Computed values

1. Sr2PdSn6 (Cmce, No. 64): PBEsol volume 27.6 Å³ per atom
2. TaIr2Zn (I4/mmm, No. 139), (112) face: r²SCAN work function 4.74 eV
3. Cu2HgGeSeS3 (Cm), Nb on Cu's site: the study of a defect (r²SCAN, against HSE06's band edges) defect's formation energy in mid-gap, under the growth that favours it 2.52 eV
4. Ti2AlN MAX phase: OFR2 formation energy -1.29 eV per atom
5. Zr2PdGa3 (Cm), (001) surface: r²SCAN surface energy 1.50 J/m²
6. BaZn2(AsO4)2 (P2_1/c, No. 14): r²SCAN shear modulus 19 GPa, Young's modulus 51 GPa
7. V4Ru5Zn (P4/mmm, No. 123): r²SCAN formation energy -0.35 eV per atom
8. BaRu2O8 (C2/m, No. 12): r²SCAN formation energy -1.27 eV per atom
9. CaNiAl4 (Pmma, No. 51): r²SCAN density 3.29 g/cm³, energy above competing phases 3 meV/atom, cohesive energy 3.97 eV/atom, states at Fermi level 0.22 per eV per atom
10. 1T-TiTe2: r²SCAN+rVV10 exfoliation energy 22.5 meV/Å²
11. CuCd2GaTe4 (I-42m, No. 121): r²SCAN+rVV10 density-of-states mass of the electrons 0.09 mₑ, density-of-states mass of the holes 1.65 mₑ, electrons' least distance to the next band, among the states near their edge 1.38 eV, electron mass in the lightest direction 0.09 mₑ, electron mass in the heaviest direction 0.10 mₑ, distance from the electrons' edge to the other spin's 0.00 eV
12. Ca3Ga2Ge3 (Pnma, No. 62), (114) face: r²SCAN surface energy 0.85 J/m²
13. NpAsTe (P2_1/m, No. 11): r²SCAN+rVV10 volume 26.0 Å³ per atom
14. Ti3MoGa2 (P-3m1, No. 164): r²SCAN volume 15.5 Å³ per atom
15. CsCaFe4P4 (P4/mmm, No. 123), (001) face: r²SCAN adsorption energy of O by r2SCAN -0.55 eV, adsorption energy of N by r2SCAN 0.79 eV, adsorption energy of N less that of O by r2SCAN 1.341 eV
16. AgBiW2O8 (C2/m, No. 12), (110) face: band alignment (HSE06, as a correction to r²SCAN) (remark: about 1.0 eV less on a face of like energy) barrier for holes from InP by HSE06 1.81 eV
17. Ba3Al2P4 (Pnma): r²SCAN+rVV10 bulk modulus 47 GPa
18. Ti2Si2O7 (C2/m, No. 12): r²SCAN+U computed band gap 2.05 eV
19. Ta2Cr2C3 (C2/m, No. 12), (201) face: r²SCAN work function 3.87 eV
20. Zn15Hf16WO48 (P1, No. 1): r²SCAN formation energy -2.82 eV per atom
21. AgBiO2 (P2_1/m, No. 11): r²SCAN+D4 (remark: without LO-TO splitting) highest zone-center phonon 578 cm⁻¹
22. In3AsP2 (Cc): r²SCAN+rVV10 bulk modulus 67 GPa
23. SrPb3S4 (R-3m): HSE06+D3 magnetic moment 0.00 μB per atom
24. HfTaAlC (P-6m2, No. 187), (20-21) face: r²SCAN surface energy 2.21 J/m²
25. GaHf3N2 (P63/mmc), face: (0 0 1), rich: N: r²SCAN surface energy of the lowest termination of (001) at the N-rich limit 1.77 J/m², work function of the lowest termination of (001) at the N-rich limit 4.19 eV
26. BaPd3Tl2 (P6mm, No. 183), (21-31) face: r²SCAN surface energy 0.88 J/m²
27. YCuTe2 (P2/m, No. 10): HSE06 magnetic moment 0.00 μB per atom
28. NiZn3 (I4/mmm, No. 139), (112) face: PET-MAD, on structures that it relaxed and DFT didn't (remark: on (112), next to Ni) barrier to splitting adsorbed H2 by a learned potential, which relaxed the structures 0.12 eV, transition-state energy for splitting H2 by a learned potential, which relaxed the structures -0.21 eV
29. ZnCrP2O7 (P-1, No. 2): HSE06 computed band gap 4.23 eV
30. La4Sb3 (I-43d), (211) surface, slab: large: RPBE adsorption energy of H by RPBE -0.775 eV, adsorption energy of CO by RPBE -2.44 eV, adsorption energy of H less that of CO by RPBE 1.67 eV
31. Ta3C (R-3m, No. 166), dilute N impurity: r²SCAN heat of solution of N on C's site -3.16 eV, heat of solution of N on C's site at saturation 0.01 eV, change of volume by one atom of N on C's site -1.4 Å³
32. LaIrCu (Imma, No. 74), (013) face: r²SCAN surface energy 1.15 J/m²